Computed values

[HSE] Sn2O3 (ditin trioxide) in R-3: computed direct gap E_g^dir = 3.50 eV, computed band gap including spin-orbit coupling = 3.20 eV
[r²SCAN] Si9O2N6 in P21, neutral N vacancy, N-rich: formation energy E_f = 5.07 eV